Computed values

compound	case	theory	remark	interfacial O–Si contact density (O in the film, Si in the electrode) [per nm²]	minimum O(film)–Si(electrode) interatomic distance d_min [angstrom]	average O(film)–Si(electrode) contact distance [angstrom]	interfacial Zr–Si contact density (Zr in the film, Si in the electrode) [per nm²]	minimum Zr(film)–Si(electrode) interatomic distance d_min [angstrom]	average Zr(film)–Si(electrode) contact distance [angstrom]
ferroelectric orthorhombic (Pca2_1) Hf0.5Zr0.5O2(001) sandwiched between short-circuited Si-terminated CoSi2(001) electrodes	8 cation planes thick, ordered alloy, fluorite-type CoSi2 strained to fit the film, abrupt single-domain model, polarization counted from cubic fluorite, with 1/2 O added for each outermost cation at its top interface, polarized toward the top interface, at the interface that the polarization points away from	r2SCAN+rVV10	not checked against measurements; the electrode is strained by up to 5.1%	7.6	1.68	1.68	11.4	3.12	3.30